With rev-vdW-DF2//r2SCAN+rVV10, we obtain for RuO4 adsorbed on a full inhibitor layer of benzenethiol (bound by PhSH + NH2* → C6H5S* + NH3; 3.4 per nm²), less one molecule per cell, on amorphous Si3N4 with 4.3 NH2 and 4.3 NH per nm² (1.16 nm² cell) (remark: not checked against measurements; one patch of a glass that a learned potential made; the slab has a lower form) an adsorption energy of the intact molecule, negative when bound of -0.40 eV. With BEEF-vdW on rescaled rev-vdW-DF2 geometries, we obtain for N in place of one Sc atom 0.2 Å below the Al/Sc-terminated Al3Sc(111) surface (N relaxes off the site) (remark: the same calculation in rev-vdW-DF2 missed its lab check on pure metals; run without spin, though it may be magnetic; metastable, as a structure with a displaced host atom lies lower) a substitution energy of N for Sc (N referenced to gas-phase NH<sub>3</sub> minus 3/2 H<sub>2</sub>, Sc to solid Sc) of 2.16 eV and an energy of segregation from the corresponding site 4.9 Å deep to this site (negative if favorable) of -0.40 eV. With r2SCAN+rVV10//rev-vdW-DF2, we obtain for Mo(CH3C(CH2)(CH3)N)((CH3)3CN) adsorbed on Mo(110) (remark: the same calculation in rev-vdW-DF2 missed its lab check; a ligand is bound by another atom than usual) a ΔE<sub>form</sub> (ref. Mo(s), CH<sub>4</sub>(g), NH<sub>3</sub>(g), H<sub>2</sub>(g)) of 3.38 eV. With DD-PBE0, we obtain for one F atom replacing one O atom in amorphous Ga-Zn oxide (Ga:Zn atomic ratio 5:1) (O site, originally CN = 3 with r(O–Ga) = 1.87, 1.93, 1.95 Å, E<sub>C</sub> − E<sub>F</sub> = 0, w.r.t. ½F<sub>2</sub> and ½O<sub>2</sub>) (remark: a learned potential made the glass; not checked against measurements; one site in one model) an E<sub>form</sub>, charge state -1 of -0.41 eV. Calculations on the complex formed by an O interstitial and Al at a substitutional site in Si (elemental silicon) (charge 0, spin 1/2, about Cs symmetry, nucleus: Si with 3 Si at 2.32 to 2.35 Å and 1 Al at 2.39 Å, 4.17 Å from the atom with the most spin, mean of 2 alike) with r2SCAN on HSE06 geometries (remark: this charge is never the stable one; probably depends on the cell's size; sensitive to the k-mesh; the isotropic part lacks core polarization) yield an A<sub>iso</sub>(²⁹Si) of -7.63 MHz and a ²⁹Si dipolar hyperfine coupling T (A∥ = a<sub>iso</sub> + 2T) of -3.81 MHz. With ωB97M-V//r2SCAN+rVV10, we obtain for HfCl4 adsorbed on α-cristobalite SiO2(101) with 4.9 Cl per nm² (1.63 nm² cell) (remark: not checked against measurements) an adsorption energy of the intact molecule, negative when bound of -0.44 eV. Calculations on dissociation of adsorbed cyclo[C(CH<sub>2</sub>CH<sub>3</sub>)(O)CHCHCHCHCH] into cyclo[C(CH<sub>2</sub>CH<sub>3</sub>)(O)CHCCHCHCH]* and H* on Ru(0001) with harmonic transition-state theory on r2SCAN+rVV10//rev-vdW-DF2 (remark: the same calculation in rev-vdW-DF2 missed its lab check on barriers) yield a log10 of the rate constant of the forward reaction in s⁻¹ at 200 °C of 5.7, a log10 of the rate constant of the forward reaction in s⁻¹ at 300 °C of 7.0, a log10 of the rate constant of the forward reaction in s⁻¹ at 400 °C of 8.0 and a log10(k<sub>rev</sub>/s⁻¹) at 300 °C, per site at unit coverages of 8.2. With r2SCAN ΔSCF on r2SCAN+rVV10 geometries, we obtain for a surface Al atom (bonded to 6 Ni and 3 Al, and to Cl of the adsorbate; 0.1 Å above the adsorbate-free surface's top heavy atom; one of 4 alike) beside intact adsorbed TiCl4 on bare NiAl(110) surface (surface concentration Γ = 1.08 nm⁻²) (remark: its lab check passed, but had no case like this; its calibration, in a metal, may not carry over) a BE(Al 2p3/2) relative to the Fermi edge with single-line experimental calibration of 72.83 eV. With ωB97M(2)//PBE0-D3(BJ), we obtain for the gas-phase reaction CrO2Br2 → CrO2Br + Br a bond dissociation enthalpy at 298 K of 300.2 kJ mol⁻¹. With PBEsol, we obtain for the vacancy-mediated Ca self-diffusion jump in CaSi (calcium monosilicide) in No. 63 (d = 3.9 Å, Δ(x, y, z) = (0, 0, -1) in fractional coordinates) (remark: not checked against measurements) an energy barrier E<sub>b</sub> of 1.66 eV. With r2SCAN+rVV10, we obtain for H2 adsorbed on a full inhibitor layer of methanethiol (bound by MeSH → CH3S* + ½ H2; 6.1 per nm²) on pristine Cu(111) (in-plane cell area 1.48 nm²) (remark: this method missed its lab check on layers' densities and losses) an adsorption energy of the intact molecule, negative when bound of -0.05 eV. Calculations on Li<sub>7</sub>Pb<sub>2</sub> in No. 164 (at the r2SCAN equilibrium geometry) with HSE06 yield an areal ballistic conductance for transport normal to the (0001) plane of 0.216 ×10¹⁵ S/m², an areal ballistic conductance for transport normal to the (10-10) plane of 0.346 ×10¹⁵ S/m², an areal ballistic conductance for transport normal to the (11-20) plane of 0.342 ×10¹⁵ S/m² and an areal ballistic conductance for transport normal to the (10-11) plane of 0.328 ×10¹⁵ S/m².